First-principles data

Si-O bond-breaking step in wet etching of low-k OSG (modeled by the Si(CH3)(OH)2-OSiH3 cluster) by HF plus H3O⁺ in water, reactants plus 3 explicit H2O, preformed etchant complex conc. 1 M, associative mechanism, alt. to lowest path found
functional: ωB97M-V/C-PCM//B3LYP-D4
remark: this method missed its lab check
Gibbs energy barrier at 25 °C (largest rise from the reactants or any minimum reached first): 76.9 kJ/mol

elemental silicon, substitutional Mg, charge +1, spin 3/2, about Td symmetry, nucleus: Si with 4 Si at 2.33 to 2.36 Å, 3.9 Å from the atom with the most spin, mean of 12 alike
functional: hybrid DFT (HSE06)
remark: the isotropic part lacks core polarization
isotropic ²⁹Si hyperfine coupling a: 1.51 MHz
axial ²⁹Si hyperfine coupling b (A∥ = a + 2b): -1.18 MHz

O(2×1)/Mo(110) with threefold-hollow adsorption at θ_O = 0.5, O atom (bonded to H and C, and to 2 Mo of the surface) of intact adsorbed iPrOH, surface coverage 0.89 nm⁻²
functional: r2SCAN on r2SCAN+rVV10 geometries
Bader charge of O (ground state): -1.23 e
Bader charge of O (with the core hole, counting its charge): -0.85 e
adsorbate's gain of Bader electrons with the core hole (which overstates the charge transfer): 0.35

amorphous In-Ga-Zn oxide (In:Ga:Zn = 1:3:2), Zn atom (neighbours O at 1.92, 1.92 and 1.97 Å; H at 1.80 and 1.92 Å; nearest metal Zn at 2.94 Å; 1.8 Å from the defect) at an O vacancy holding two H (charge +1; as two H on metals; the missing O was bonded to 1 In, 1 Ga and 2 Zn; nearest metals Ga at 1.7 Å, Zn at 1.9 Å, Zn at 2.3 Å, In at 2.8 Å and Zn at 3.5 Å)
functional: LAK on r2SCAN geometries
remark: a learned potential made the glass; the isotropic part lacks core polarization; this form is never the stable one in HSE06
isotropic ⁶⁷Zn hyperfine coupling: -20.2 MHz
principal ⁶⁷Zn hyperfine value (smallest in size): -4.5 MHz
principal ⁶⁷Zn hyperfine value (middle in size): -22.9 MHz
principal ⁶⁷Zn hyperfine value (largest in size): -33.2 MHz

gas-phase ligand exchange Ru(MeCp)2 + AlH3 → RuH(MeCp) + AlH2(MeCp)
functional: r2SCAN-D4//ωB97X-D3(BJ)
remark: not checked against measurements
transition-state enthalpy at 298 K (relative to the separated reactants, singlet path, step 1 of 2): 54.0 kJ/mol

free-standing (001) slab of polar orthorhombic (Pca21) HfO2 with 12 cation layers, polar c axis, bare surfaces, positive and negative faces defined by the polarization before relaxation
functional: r2SCAN+rVV10
remark: this method missed its lab check; the film left that phase as it relaxed, and what it became depends on the search; the phase may yet survive in DFT; a lower form may have been missed
change from the bulk in the spacing between cation layers 1 and 2 (counted from the polarization's positive face): 5.4 %
change from the bulk in the spacing between cation layers 2 and 3 (counted from the polarization's positive face): 4.7 %
change from the bulk in the spacing between cation layers 3 and 4 (counted from the polarization's positive face): 4.0 %
change from the bulk in the spacing between cation layers 4 and 5 (counted from the polarization's positive face): 4.2 %
change from the bulk in the spacing between cation layers 5 and 6 (counted from the polarization's positive face): 3.7 %
change from the bulk in the spacing between cation layers 6 and 7 (counted from the polarization's positive face): 3.3 %

amorphous multicomponent oxide with In, Ga and Zn cations in a mole ratio of 2:1:1, O atom (bonded to 1 In, 1 Ga and 1 Zn; 3.17 Å from the defect) at an O vacancy (charge +2; the missing O was bonded to 2 In and 2 Zn; nearest metals Zn at 2.2 Å, Zn at 2.4 Å, In at 2.5 Å, In at 2.7 Å and Ga at 2.9 Å)
functional: HSE06 on r2SCAN geometries
remark: such values missed their lab check; a learned potential made the glass; includes a lasting rearrangement of the glass
quadrupole coupling C_Q of ¹⁷O: 6.19 MHz

amorphous multicomponent oxide with In, Ga and Zn cations in a mole ratio of 1:1:2, In atom (bonded to 5 O at 2.05 to 2.20 Å), non-defective cell, melt-quench realization 1
functional: LAK on r2SCAN geometries
remark: such values missed their lab check, which had only other elements; a learned potential made the glass
quadrupole coupling C_Q of ¹¹⁵In: 100 MHz